DFT results

crystal & case & functional & remark & shortest cell edge in the pseudocubic setting [Å] & second-longest pseudocubic lattice parameter [Å] & long-axis lattice parameter of the pseudocubic cell [Å] \\
\hline
t-phase ZrO2 (P42/nmc) with 12.5 cation % La filled layer by layer into adjacent cation planes stacked along [010] of the polar phase and compensating vacancies at 3.12% of the O positions & fully relaxed Zr28La4O62 supercell & PBEsol & not checked against measurements; the tetragonal cell is distorted, and is tetragonal only on average & 5.147 & 5.166 & 5.188 \\
tetragonal (P42/nmc) ZrO2 with Fe on 6.25% of the cation sites and compensating vacancies on 1.56% of the O sites & stress-free, one quasi-random Zr30Fe2O63 cell & LDA & not checked against measurements & 5.026 & 5.030 & 5.095 \\
P21/c monoclinic ZrO2 with 6.25% Al and 6.25% Gd cation-site substitution and 3.12% compensating O-site vacancies & relaxed lattice parameters and positions (zero stress), one Zr28Al2Gd2O62 SQS, no configurational averaging & PBEsol & not checked against measurements & 5.136 & 5.192 & 5.311 \\
ZrO2 in the tetragonal P42/nmc structure with Er replacing 6.25% of the cations, charge-balanced by vacancies on 1.56% of the O sites & on a (001) polar-phase template at +2% epitaxial strain, in its own energetically favored orientation, one Zr30Er2O63 quasirandom configuration & PBEsol & not checked against measurements; the tetragonal cell is distorted, and is tetragonal only on average & 5.092 & 5.166 & 5.370 \\
antipolar Pbca-ZrO2 with 3.12% of the host cations replaced by silicon & relaxed lattice parameters and positions (zero stress), one Zr31SiO64 SQS, no configurational averaging & r2SCAN+rVV10 & not checked against measurements & 5.021 & 5.082 & 5.242 \\
Gd-substituted Pbca ZrO2 (antipolar orthorhombic), Gd/(all cations) = 6.25%, compensating O vacancy site fraction = 1.56% & on a (111) polar-phase template at 0% epitaxial strain, in its own energetically favored orientation, one Zr30Gd2O63 quasirandom configuration & r²SCAN & not checked against measurements & 5.074 & 5.134 & 5.285 \\
Hf0.5Zr0.5O2 in the tetragonal P42/nmc structure with Ba replacing 6.25% of the cations, charge-balanced by vacancies on 3.12% of the O sites & on a (001) polar-phase template at +2% epitaxial strain, in its own energetically favored orientation, one Hf15Zr15Ba2O62 quasirandom configuration & PBEsol & not checked against measurements; the tetragonal cell is distorted, and is tetragonal only on average & 5.057 & 5.134 & 5.392 \\
antipolar Pbca polymorph of ZrO2 with silicon on 12.5% of the metal sites (each cation plane normal to the polar phase's b axis filled before the adjacent one is started) & fully relaxed Zr28Si4O64 supercell & r2SCAN+rVV10 & not checked against measurements & 4.976 & 5.099 & 5.207 \\
tetragonal-phase ZrO2 with space group P42/nmc & epitaxial constraint: polar phase (111), biaxial strain +1%, orientation chosen by lowest energy for this phase & r2SCAN+rVV10 & not checked against measurements & 5.096 & 5.097 & 5.229 \\
P42/nmc HfO2 containing 12.5 cation% Al, 6.25 cation% Ce and compensating vacancies on 3.12% of O sites & relaxed lattice parameters and positions (zero stress), one Hf26Al4Ce2O62 SQS, no configurational averaging & r²SCAN & not checked against measurements; the tetragonal cell is distorted, and is tetragonal only on average & 5.064 & 5.076 & 5.215 \\
HfO2 in the orthorhombic Pbcn structure with 12.5% Sc and 12.5% Ta substitution on the cation sublattice & relaxed lattice parameters and positions (zero stress), one Hf24Sc4Ta4O64 SQS, no configurational averaging & r2SCAN+rVV10 & not checked against measurements & 4.869 & 5.188 & 5.706 \\
polar Pca2₁ ZrO2 containing Ba on 3.12% of cation sites together with compensating O-site vacancies on 1.56% of O sites & on a (111) polar-phase template at +1% epitaxial strain, in its own energetically favored orientation, one Zr31BaO63 quasirandom configuration & LDA & not checked against measurements & 5.038 & 5.069 & 5.254 \\
vacancy-compensated Mg-doped Hf0.5Zr0.5O2 (monoclinic, P21/c) with 3.12% Mg on cation sites and 1.56% vacancies on O sites & on a (001) polar-phase template at -3% epitaxial strain, in its own energetically favored orientation, one Zr16Hf15MgO63 quasirandom configuration & LDA & not checked against measurements & 4.846 & 5.032 & 5.354 \\
monoclinic P21/c polymorph of ZrO2 doped with yttrium (12.5% of metal sites, each cation plane normal to the polar phase's b axis filled before the adjacent one is started) and compensated by oxygen vacancies (3.12% of oxygen sites) & fully relaxed Zr28Y4O62 supercell & LDA & not checked against measurements & 5.134 & 5.196 & 5.254 \\
vacancy-compensated Ba-doped Hf0.5Zr0.5O2 (monoclinic, P21/c) with 3.12% Ba on cation sites and 1.56% vacancies on O sites & on a (111) polar-phase template at +1% epitaxial strain, in its own energetically favored orientation, one Zr16Hf15BaO63 quasirandom configuration & r2SCAN+rVV10 & not checked against measurements & 4.946 & 5.110 & 5.309 \\
monoclinic La:HfO2 (space group P21/c) with 6.25% La on the cation sublattice, 1.56% compensating vacancies on the O sublattice and sequential dopant filling of adjacent cation layers perpendicular to the polar phase's c axis & fully relaxed Hf30La2O63 supercell & LDA & not checked against measurements & 5.091 & 5.173 & 5.232 \\
orthorhombic Pbcn HfO2 & epitaxial constraint: polar phase (001), biaxial strain 0%, orientation chosen by lowest energy for this phase & r2SCAN+rVV10 & not checked against measurements & 5.019 & 5.231 & 5.617 \\
germanium-doped tetragonal-phase ZrO2 (P42/nmc), doping level 6.25% of cation sites & on a (001) polar-phase template at +3% epitaxial strain, in its own energetically favored orientation, one Zr30Ge2O64 quasirandom configuration & r²SCAN & not checked against measurements; the tetragonal cell is distorted, and is tetragonal only on average & 5.087 & 5.205 & 5.478 \\
antipolar orthorhombic (Pbca) Hf0.5Zr0.5O2 with Y on 6.25% of the cation sites and compensating vacancies on 1.56% of the O sites & stress-free, one quasi-random Hf15Zr15Y2O63 cell & PBEsol & - & 5.023 & 5.086 & 5.245 \\
polar orthorhombic (Pca21) HfO2 with Mg on 3.12% of the cation sites and compensating vacancies on 1.56% of the O sites & clamped to the polar phase's (001) plane at +1% biaxial strain, in its own lowest orientation, one quasi-random Hf31MgO63 cell & LDA & not checked against measurements & 4.950 & 5.025 & 5.226 \\
monoclinic (P21/c) ZrO2 with La on 18.8% of the cation sites and compensating vacancies on 4.69% of the O sites & stress-free, one quasi-random Zr26La6O61 cell & LDA & not checked against measurements & 5.191 & 5.247 & 5.307 \\
tetragonal (P42/nmc) Hf0.5Zr0.5O2 with Si on 9.38% of the cation sites & stress-free, one quasi-random Zr15Hf14Si3O64 cell & r²SCAN & not checked against measurements; the tetragonal cell is distorted, and is tetragonal only on average & 5.038 & 5.039 & 5.262 \\
vacancy-compensated Y-doped ZrO2 (monoclinic, P21/c) with 6.25% Y on cation sites and 1.56% vacancies on O sites & on a (001) polar-phase template at -2% epitaxial strain, in its own energetically favored orientation, one Zr30Y2O63 quasirandom configuration & PBEsol & not checked against measurements & 4.964 & 5.160 & 5.402 \\
antipolar orthorhombic (Pbca) HfO2 with Y on 6.25% of the cation sites and compensating vacancies on 1.56% of the O sites, with the dopants filling adjacent cation planes in turn, normal to the polar phase's b axis & fully relaxed Hf30Y2O63 supercell & r²SCAN & - & 5.024 & 5.090 & 5.245 \\
nonpolar orthorhombic Pbcn HfO2 co-doped with 6.25% La on the cation sublattice and 3.12% F on the anion sublattice & relaxed lattice parameters and positions (zero stress), one Hf30La2O62F2 SQS, no configurational averaging & r2SCAN+rVV10 & not checked against measurements & 4.964 & 5.227 & 5.726 \\
tetragonal (P42/nmc) HfO2 with La on 12.5% of the cation sites, Ti on 6.25% of the cation sites and compensating vacancies on 3.12% of the O sites & stress-free, one quasi-random Hf26La4Ti2O62 cell & PBEsol & not checked against measurements; the tetragonal cell is distorted, and is tetragonal only on average & 5.117 & 5.143 & 5.166 \\
vacancy-compensated Gd-doped Hf0.5Zr0.5O2 (monoclinic, P21/c) with 6.25% Gd on cation sites and 1.56% vacancies on O sites & on a (111) polar-phase template at +3% epitaxial strain, in its own energetically favored orientation, one Hf15Zr15Gd2O63 quasirandom configuration & r²SCAN & not checked against measurements & 5.030 & 5.193 & 5.358 \\
ZrO2:La,Ti (antipolar Pbca, La = 12.5% of cations, Ti = 6.25% of cations, compensating V_O = 3.12% of O sites) & relaxed lattice parameters and positions (zero stress), one Zr26La4Ti2O62 SQS, no configurational averaging & PBEsol & not checked against measurements & 5.087 & 5.155 & 5.276 \\
monoclinic HfO2 (P21/c) with uncompensated O vacancies on 1.56% of O sites & constrained to polar-phase (111) (ε_biaxial = -2%), own most stable orientation, Hf32O63 per cell & PBEsol & not checked against measurements; the monoclinic phase is strongly distorted & 5.014 & 5.144 & 5.333 \\
tetragonal (P42/nmc) HfO2 with N on 3.12% of the anion sites and compensating vacancies on 1.56% of the O sites & clamped to the polar phase's (001) plane at +2% biaxial strain, in its own lowest orientation, Hf32O61N2 cell & r2SCAN+rVV10 & not checked against measurements; the tetragonal cell is distorted, and is tetragonal only on average & 5.021 & 5.120 & 5.332 \\
tetragonal (P42/nmc) HfO2 with Al on 12.5% of the cation sites, Ge on 6.25% of the cation sites and compensating vacancies on 3.12% of the O sites & stress-free, one quasi-random Hf26Al4Ge2O62 cell & PBEsol & not checked against measurements; the tetragonal cell is distorted, and is tetragonal only on average & 5.002 & 5.023 & 5.141 \\
Hf0.5Zr0.5O2:Ti (6.25 cat%) in the monoclinic P21/c phase & on a (001) polar-phase template at -3% epitaxial strain, in its own energetically favored orientation, one Hf15Zr15Ti2O64 quasirandom configuration & PBEsol & not checked against measurements & 4.864 & 5.077 & 5.386 \\